First-principles data

triclinic C₁₁H₁₅ClN₄O₂ (P1̄, No. 2); r²SCAN+rVV10; electron effective mass along a: 2.7 m_e; electron effective mass at 3° from the b axis: 28 m_e
triclinic C₅H₉CuNO₅ (P1̄, No. 2); r²SCAN+rVV10; electron effective mass along a: 9.6 m_e
La2CuFeO6 (P21/c); r²SCAN+U; electron m* (∥ b): 1.1 m_e; electron effective mass along a: 1.3 m_e; electron effective mass perpendicular to the ab plane: 2.0 m_e
Mg5I2O12 (P1); r2SCAN; electron effective mass along an axis tilted 3 degrees from [11̄1]: 0.55 m_e; electron effective mass along an axis tilted 29 degrees from [101̄]: 0.61 m_e; electron effective mass along an axis tilted 26 degrees from [011]: 0.62 m_e